We ran r2SCAN+rVV10, for the best-conducting or the mean polarisation on SrAg₂Sn₂ [No. 139] and found that its Epl of the lowest plasmon mode (best-conducting or average polarization) is 11.76 eV.

When BaHf₂Se₄ [No. 12] is calculated with r2SCAN+rVV10, for the best-conducting or the mean polarisation, the Epl of the lowest plasmon mode (best-conducting or average polarization) is 11.92 eV.